Task: estimate the binary-encounter-Bethe (BEB) theory on Hartree-Fock orbitals with an ωB97M-V threshold result for gaseous InMe2(OiPr) (name: isopropoxodimethylindium) (remark: not checked against measurements).
Answer: electron-impact ionization rate coefficient (Maxwellian electrons, kT = 2 eV) 4.3e-16 m³/s, electron-impact ionization rate coefficient (Maxwellian electrons, kT = 3 eV) 3.4e-15 m³/s, electron-impact ionization rate coefficient (Maxwellian electrons, kT = 5 eV) 2.3e-14 m³/s and electron-impact ionization rate coefficient (Maxwellian electrons, kT = 10 eV) 1.3e-13 m³/s

Q: What does binary-encounter-Bethe (BEB) theory on Hartree-Fock orbitals with an ωB97M-V threshold give for gaseous SbH2(NEtMe) (name: (ethylmethylamido)dihydridoantimony) (remark: not checked against measurements)?
A: The electron-impact ionization rate coefficient (Maxwellian electrons, kT = 2 eV) is 6.9e-16 m³/s, the electron-impact ionization rate coefficient (Maxwellian electrons, kT = 3 eV) is 4.5e-15 m³/s, the electron-impact ionization rate coefficient (Maxwellian electrons, kT = 5 eV) is 2.5e-14 m³/s and the electron-impact ionization rate coefficient (Maxwellian electrons, kT = 10 eV) is 1.2e-13 m³/s.

Task: estimate the binary-encounter-Bethe (BEB) theory on Hartree-Fock orbitals with an ωB97M-V threshold result for gaseous TeH(CF3) (name: hydrido(trifluoromethyl)tellurium) (remark: not checked against measurements).
Answer: electron-impact ionization rate coefficient (Maxwellian electrons, kT = 2 eV) 3e-16 m³/s, electron-impact ionization rate coefficient (Maxwellian electrons, kT = 3 eV) 2.1e-15 m³/s, electron-impact ionization rate coefficient (Maxwellian electrons, kT = 5 eV) 1.2e-14 m³/s and electron-impact ionization rate coefficient (Maxwellian electrons, kT = 10 eV) 5.8e-14 m³/s

Task: estimate the binary-encounter-Bethe (BEB) theory on Hartree-Fock orbitals with an ωB97M-V threshold result for gaseous RuI2(CO)3 (name: tricarbonyldiiodoruthenium) (remark: not checked against measurements; its ionization threshold is unsure; Hartree-Fock's electronic state may differ from DFT's).
Answer: electron-impact ionization rate coefficient (Maxwellian electrons, kT = 2 eV) 1.1e-15 m³/s, electron-impact ionization rate coefficient (Maxwellian electrons, kT = 3 eV) 7e-15 m³/s, electron-impact ionization rate coefficient (Maxwellian electrons, kT = 5 eV) 3.8e-14 m³/s and electron-impact ionization rate coefficient (Maxwellian electrons, kT = 10 eV) 1.7e-13 m³/s

Q: What does binary-encounter-Bethe (BEB) theory on Hartree-Fock orbitals with an ωB97M-V threshold give for gaseous Ru(cod) (name: (1,5-cyclooctadiene)ruthenium) (remark: not checked against measurements; Hartree-Fock's electronic state may differ from DFT's)?
A: The electron-impact ionization rate coefficient (Maxwellian electrons, kT = 2 eV) is 1.9e-15 m³/s, the electron-impact ionization rate coefficient (Maxwellian electrons, kT = 3 eV) is 1e-14 m³/s, the electron-impact ionization rate coefficient (Maxwellian electrons, kT = 5 eV) is 4.9e-14 m³/s and the electron-impact ionization rate coefficient (Maxwellian electrons, kT = 10 eV) is 2.1e-13 m³/s.

Task: estimate the binary-encounter-Bethe (BEB) theory on Hartree-Fock orbitals with an ωB97M-V threshold result for gaseous AlF2 (name: aluminium difluoride) (remark: not checked against measurements).
Answer: electron-impact ionization rate coefficient (Maxwellian electrons, kT = 2 eV) 1.2e-16 m³/s, electron-impact ionization rate coefficient (Maxwellian electrons, kT = 3 eV) 8e-16 m³/s, electron-impact ionization rate coefficient (Maxwellian electrons, kT = 5 eV) 4.8e-15 m³/s and electron-impact ionization rate coefficient (Maxwellian electrons, kT = 10 eV) 2.5e-14 m³/s

Task: estimate the binary-encounter-Bethe (BEB) theory on Hartree-Fock orbitals with an ωB97M-V threshold result for gaseous V(OMe)3 (name: trimethoxovanadium) (remark: not checked against measurements; Hartree-Fock's electronic state may differ from DFT's).
Answer: electron-impact ionization rate coefficient (Maxwellian electrons, kT = 2 eV) 3.6e-16 m³/s, electron-impact ionization rate coefficient (Maxwellian electrons, kT = 3 eV) 2.6e-15 m³/s, electron-impact ionization rate coefficient (Maxwellian electrons, kT = 5 eV) 1.7e-14 m³/s and electron-impact ionization rate coefficient (Maxwellian electrons, kT = 10 eV) 9.7e-14 m³/s

Task: estimate the binary-encounter-Bethe (BEB) theory on Hartree-Fock orbitals with an ωB97M-V threshold result for gaseous SiOI2 (name: diiodooxosilicon) (remark: not checked against measurements).
Answer: electron-impact ionization rate coefficient (Maxwellian electrons, kT = 2 eV) 3.7e-16 m³/s, electron-impact ionization rate coefficient (Maxwellian electrons, kT = 3 eV) 3.2e-15 m³/s, electron-impact ionization rate coefficient (Maxwellian electrons, kT = 5 eV) 2.1e-14 m³/s and electron-impact ionization rate coefficient (Maxwellian electrons, kT = 10 eV) 1e-13 m³/s